Q: What does DFT (PBEsol) give for V substituting for Ti (site 1 of 2) in HfZrTi2N4 [I-4m2] (1 in 8)?
A: The substitution energy is 1.69 eV.

Q: What does PET-OMAD-S+D3(BJ) (machine-learned potential) give for an As_Sb center (site 1 of 3) in BiSbTe2 [P3m1, #156] (site fraction 1/9)?
A: The substitution energy is 0.13 eV.

Q: What does PBE+D3(BJ) give for a Bi_Ta center in TaNbS3Se [P3m1, #156] (site fraction 1/4)?
A: The substitution energy is 4.31 eV.

Q: What does DFT (PBEsol) give for a Cd_In center in chalcopyrite copper indium diselenide [I-42d, #122] (site fraction 1/8)?
A: The substitution energy is 0.22 eV.

Q: What does DFT (r2SCAN) give for a B_C center in antiperovskite MgCNi3 (site fraction 1/8) (remark: doubtful: it includes the strain energy of another functional's geometry)?
A: The substitution energy is -0.45 eV.

Task: estimate the MACE-MPA-0+D3(BJ) (machine-learned potential) result for a Cl_S center (site 3 of 3) in Hf2S3Se [P3m1, #156] (site fraction 1/12).
Answer: substitution energy -0.34 eV

Task: estimate the DFT (PBE) result for Ba substituting for K in KMgP [Cmme] (under -4.5% of biaxial strain in the (110) plane (on the ordered crystal's own axes), 1 in 8) (remark: doubtful: it includes the strain energy of another functional's geometry).
Answer: substitution energy 0.50 eV

Task: estimate the PBEsol+D3(BJ) result for an In_Al center in Ga3AlO6 [R3, #146] (site fraction 1/4) (remark: doubtful: it includes the strain energy of another functional's geometry).
Answer: substitution energy 4.26 eV

Task: estimate the DFT (r2SCAN) result for an Ir_Pd center in Mg2Pd3O8 [P6_3mc, #186] (site fraction 1/6) (remark: doubtful: it includes the strain energy of another functional's geometry).
Answer: substitution energy -1.07 eV

Task: estimate the DFT (r2SCAN) result for a Ta_Hf center in HfTi3Si4 [Pm, #6] (site fraction 1/4) (remark: doubtful: it includes the strain energy of another functional's geometry).
Answer: substitution energy 0.58 eV

Task: estimate the DFT (r2SCAN) result for a Re_Mo center in W2MoSi6 [C222, #21] (site fraction 1/4).
Answer: substitution energy 1.26 eV

Q: What does DFT (PBEsol) give for a P_S center (next to 3 Sn) in ZrSn3S8 [R-3m, #166] (site fraction 1/16)?
A: The substitution energy is 1.96 eV.